Simulation summary

formula	case	theory	remark	result
clean (110) facet of Mo	reaction Ru(EtCp)(dmpd) → C14H19Ru* + H* (by C-H scission; Ru(EtCp)(dmpd) = (2,4-dimethylpentadienyl)(ethylcyclopentadienyl)ruthenium), A = 1.12 nm² per cell	r2SCAN+rVV10	this method missed its lab check on barriers; a lower path may exist; crowded by its periodic images; the adsorbed molecule has a nearly broken bond	E_a from the adsorbed state 0.73 eV
H-terminated Ge(111)	reaction GeH2(g) + H* → GeH3* (insertion in a surface bond) at a surface Ge atom, A = 1.25 nm² per surface cell	RPBE//r2SCAN+rVV10	not checked against measurements; a barrierless path may exist	activation barrier from the adsorbed state 0.04 eV; TS energy vs. separated reactants -0.28 eV; E_a,rev 1.49 eV
amorphous Al₂O₃ with 7.2 OH/nm²	reaction Hf(MeCp)2Me2 → Hf(MeCp)2Me* + Me* (Hf(MeCp)2Me2 = dimethylbis(methylcyclopentadienyl)hafnium), A = 2.22 nm² per cell	r2SCAN+rVV10	this method missed its lab check on barriers; a lower path may exist; includes a surface proton's move; one patch of a glass that a learned potential made; the slab has a lower form	E_a from the adsorbed state 1.02 eV
α-cristobalite SiO₂(101) with 4.9 single Si-OH groups per nm²	reaction O-MoCl4* + NH3 → O-MoCl3(NH2)* + HCl (co-reactant's ligand exchange; following O-H* + MoCl5 → O-MoCl4* + HCl; the grafted Mo is bonded to one O of the surface), A = 1.63 nm² per surface cell	HSE06-D3(BJ)//r2SCAN+rVV10 with a CCSD(T) cluster correction	r2SCAN+rVV10 missed its lab check on barriers	activation barrier from the adsorbed state 1.37 eV; TS energy vs. separated reactants -0.10 eV; reverse barrier from the adsorbed products 0.20 eV; overall kinetic barrier for reaction and desorption (largest cumulative climb between any state and a later one) 1.69 eV
a-Si₃N₄ with 4.3 NH₂/nm² and 4.3 NH/nm²	reaction NH2* + Hacac → acac* + NH3 (Hacac = acetylacetone (enol)), A = 1.16 nm² per cell	r2SCAN+rVV10	this method missed its lab check on barriers; a higher saddle may lie on the way; its edge-sharing tetrahedra may be unusually reactive; one patch of a glass that a learned potential made; the slab has a lower form	E_a from the adsorbed state 0.81 eV; apparent activation energy relative to the separated reactants 0.10 eV
Si(100)-(2×1) passivated with one H per dimer atom (two per dimer)	etch step (*Si)2(*SiH)SiH + NH3(g) → (*Si)2SiH(NH2) + *SiH2 (NH3 breaking the Si-Si dimer bond), surface area of 1.18 nm² per cell	RPBE//r2SCAN+rVV10	r2SCAN+rVV10 missed its lab check on barriers	intrinsic activation energy (relative to the adsorbed reactant) 1.08 eV; E_TS relative to the separated reactants 1.18 eV; reverse reaction barrier 0.95 eV; effective barrier, defined as the largest rise from any state to a later state 1.18 eV
Si₀.₅Ge₀.₅(100)-2×1 with one H saturating the dangling bond of each dimer atom	etch step (*GeH)(*Si)2SiH + HCl(g) → (*GeH)(*Si)SiHCl + *SiH (HCl breaking the Si-Si back bond), reactant geometry at Si: r(Si–H) = 1.49, r(Si–Si) = 2.35 and 2.36, r(Si–Ge) = 2.46 Å, scissile bond 2.36 Å, A_cell = 1.22 nm²	r2SCAN+rVV10	this method missed its lab check on barriers; a lower path may exist; one random arrangement of the alloy	energy barrier from the adsorbed reactants to the transition state 1.36 eV; E_TS (relative to separated reactants) 1.18 eV; E_a,rev 1.51 eV; overall E_a (max. rise from any state to a later state) 1.36 eV
clean (110) facet of W	reaction C2H3O2* + H2O → AcOH + OH* at a full inhibitor layer of acetic acid (bound by AcOH → C2H3O2* + ½ H2; 7.4 per nm²), A = 1.48 nm² per cell	r2SCAN+rVV10	this method missed its lab check on layers' densities and losses; a higher saddle may lie on the way; an unconfirmed saddle	E_a from the adsorbed state 2.31 eV; apparent activation energy relative to the separated reactants 1.99 eV
α phase of the clean GaAs(001)-c(4×4) surface	reaction Al(CH3)3(g) → Al(CH3)2* + CH3* (dissociative adsorption; Al(CH3)2 goes to the As atom and CH3 to the Ga atom) at the two atoms of one dimer (bare Ga and bare As), middle dimer of the dimer group, 1.28 nm² slab cell	HSE06-D3(BJ)//r2SCAN+rVV10	r2SCAN+rVV10 missed its lab check on barriers	activation barrier from the adsorbed state 0.02 eV; TS energy vs. separated reactants -1.09 eV; E_a,rev 0.39 eV; energetic span of the reaction path (largest rise from any state to a later one) 0.02 eV
fluorinated m-HfO₂(-111), F areal density 18.3 × 10¹⁴ cm⁻²	etch step *HfF5 + *O + HF(g) + H2O(g) → *HfF5-F + *O-H + H2O(g) (HF splitting its H-F bond over HfF5 and O, with H2O as the proton's relay), surface area of 1.31 nm² per cell	RPBE//r2SCAN+rVV10	not checked against measurements; a barrierless path may exist; a higher saddle may lie on the way; other bonds change too; the saddle covers only a later part of the step; the saddle may be that of another motion; the surface is metastable, as it has a lower form	activation energy from the initial state 1.58 eV; E_TS relative to the separated reactants 0.68 eV; overall barrier height with desorption, max(E_j − E_i) for state j after state i 1.77 eV
amorphous TiO2 with 4.1 OH per nm², carrying the product of O-H* + Ru(tmm)(CO)3 → O-Ru(CO)3(tmm·H)*	reaction Ru(CO)3(tmm·H)* + H2 → Ru(CO)2(tmm·H)(H2)* + CO, 1.46 nm² cell	HSE06-D3(BJ)//r2SCAN+rVV10	not checked against measurements; a lower path may exist; one patch of a glass that a learned potential made	E_a from the adsorbed state 1.43 eV; apparent activation energy relative to the separated reactants 1.33 eV
amorphous InGaZnO₄ with 6.9 OH/nm²	reaction O-H* + O-Zr(NMe2)3* → (O)2Zr(NMe2)2* + HNMe2 (later ligand exchange; following O-H* + Zr(NMe2)4 → O-Zr(NMe2)3* + HNMe2; the grafted Zr is bonded to one O and one OH of the surface), A = 1.16 nm² per surface cell	rev-vdW-DF2//r2SCAN+rVV10	r2SCAN+rVV10 missed its lab check on barriers; a lower path may exist; may be largely strain; one patch of a glass that a learned potential made; the saddle may be that of another motion	E_a (relative to an intermediate) 0.03 eV
amorphous Ta2O5 with 4.7 OH per nm²	reaction O-H* + RuCp2 → O-Ru(C5H5)* + CpH (RuCp2 = bis(cyclopentadienyl)ruthenium), 1.27 nm² cell	optB88-vdW//r2SCAN+rVV10	r2SCAN+rVV10 missed its lab check on barriers; one patch of a glass that a learned potential made; the slab has a lower form	E_a from the adsorbed state 1.22 eV; apparent activation energy relative to the separated reactants 0.01 eV
a-MoO₃ with 4.1 OH/nm² (Mo native oxide model)	reaction Ru(EtCp)2 → C14H17Ru* + H* (by C-H scission; Ru(EtCp)2 = bis(ethylcyclopentadienyl)ruthenium), A = 1.46 nm² per cell	rev-vdW-DF2//r2SCAN+rVV10	r2SCAN+rVV10 missed its lab check on barriers; a lower path may exist; an electron probably moves on adsorption; its electronic state is in doubt; one patch of a glass that a learned potential made; the adsorbed molecule is an ion	E_a from the adsorbed state 1.44 eV
Ta(110) at a terrace loading of 0.8 F/nm²	etch step *TaOF2 + *F → TaOF3(g) (the Ta is an adatom, and takes F from the terrace), surface area of 1.23 nm² per cell	rev-vdW-DF2//r2SCAN+rVV10	not checked against measurements; a higher saddle may lie on the way; its electronic state is in doubt	activation barrier 0.61 eV; reverse barrier from the adsorbed products 0.24 eV; overall barrier height with desorption, max(E_j − E_i) for state j after state i 3.24 eV
porous organosilicate glass (SiCOH) with two methyl groups to three Si (modelled as Si27C18O45H54)	reaction Si-O + H2 → Si-H + H-O of one molecule with one Si-O bond, at the bond with the lowest transition state found	PBE0-D3(BJ) on r2SCAN+rVV10 geometries	barely checked against measurements; the glass is a bond-switching model; probably about 0.2 eV too low, to judge by coupled cluster on molecules	activation energy relative to the molecule's lowest-energy state next to the bond 2.40 eV
fluorinated m-ZrO₂(-111), F areal density 18.0 × 10¹⁴ cm⁻²	ligand transfer F* + AlCl(CH3)2 → CH3* + AlFCl(CH3), which hands CH3 to a top Zr atom (originally bonded to 5 F and 3 O), surface area of 1.33 nm² per cell	rev-vdW-DF2//r2SCAN+rVV10	r2SCAN+rVV10 missed its lab check on barriers; a higher saddle may lie on the way; a lower path may exist; the barrier may be largely the molecule's release from another site; the starting site has a lower form; the surface is metastable, as it has a lower form	intrinsic activation energy (relative to the adsorbed reactant) 1.28 eV; E_TS relative to the separated reactants 0.09 eV; reverse barrier from the adsorbed products 0.93 eV; overall barrier height with desorption, max(E_j − E_i) for state j after state i 1.55 eV
amorphous Si₄₀C₄₄H₆₀ (SiC:H, [H] = 42 at.%)	reaction Si-H + H2 → Si-H + H2 of one molecule with one Si-H bond, at the bond with the lowest-energy activated complex found	r2SCAN+rVV10	barely checked against measurements; the glass is a bond-switching model; probably about 0.2 eV too low, to judge by coupled cluster on molecules	activation energy relative to the molecule's lowest-energy state next to the bond 2.29 eV
Si₃₀B₈O₇₂ glass (a borosilicate with cation ratio B:Si = 4:15)	reaction Si-O + H2O → Si-OH + H-O of one molecule with one Si-O bond, at the bond with the lowest-energy activated complex found	PBE0-D3(BJ) on r2SCAN+rVV10 geometries	barely checked against measurements; the glass is a bond-switching model; probably about 0.2 eV too low, to judge by coupled cluster on molecules	activation energy relative to the molecule's lowest-energy state next to the bond 0.55 eV
H-terminated 4H-SiC(0001) with bilayer steps	reaction SiCl2(g) + H* → SiHCl2* (insertion in a surface bond) at a surface C atom at a step's edge, A = 2.62 nm² per surface cell	rev-vdW-DF2//r2SCAN+rVV10	not checked against measurements	activation barrier from the adsorbed state 2.12 eV; TS energy vs. separated reactants 1.69 eV; E_a,rev 2.73 eV; energetic span of the reaction path (largest rise from any state to a later one) 2.12 eV
GaN (11-20) surface, otherwise clean	reaction H2(g) + CH3* → H* + CH4(g) (exchange with a surface group; the molecule's H atom bonds to the surface group's C atom, and the rest of the molecule stays on the surface) at a surface Ga atom, next to an H-covered N atom, in-plane cell area 1.14 nm²	HSE06-D3(BJ)//r2SCAN+rVV10	not checked against measurements; a state may be no true minimum	activation barrier from the adsorbed state 1.26 eV; overall kinetic barrier for reaction and desorption (largest cumulative climb between any state and a later one) 1.26 eV
clean (111) facet of Cu	reaction BuCHCH2 → C6H11* + H* (by C-H scission; BuCHCH2 = 1-hexene), A = 0.88 nm² per cell	RPBE//r2SCAN+rVV10	r2SCAN+rVV10 missed its lab check on barriers	E_a from the adsorbed state 1.15 eV; apparent activation energy relative to the separated reactants 1.80 eV
AlN(0001) with every outermost Al atom capped, 75% by NH₂ and 25% by NH₃	reaction N-H* + Ru(EtCp)(dmpd) → N-Ru(dmpd)* + EtCpH (Ru(EtCp)(dmpd) = (2,4-dimethylpentadienyl)(ethylcyclopentadienyl)ruthenium), A = 1.00 nm² per cell	r2SCAN+rVV10	this method missed its lab check on barriers; crowded by its periodic images; the polar slab has an unscreened field	E_a from the adsorbed state 3.36 eV; apparent activation energy relative to the separated reactants 2.57 eV
amorphous AlOF	ligand transfer F* + Hacac → acac* + HF, which hands acac to a top Al atom (originally bonded to 4 F and 2 O), 1.39 nm² cell	HSE06-D3(BJ)//r2SCAN+rVV10	r2SCAN+rVV10 missed its lab check on barriers; a higher saddle may lie on the way; a lower path may exist; one site of one small amorphous model; the barrier may be largely the molecule's release from another site; the starting site has a lower form	intrinsic activation energy (relative to the adsorbed reactant) 2.07 eV; E_TS relative to the separated reactants 0.75 eV
Re(0001) with 8.6 F per nm² on its terrace	etch step *ReF5 + *F → ReF6(g) (the Re is an adatom, and takes F from the terrace), 1.05 nm² cell	r2SCAN+rVV10	not checked against measurements	activation barrier 1.50 eV; reverse barrier from the adsorbed products 0.04 eV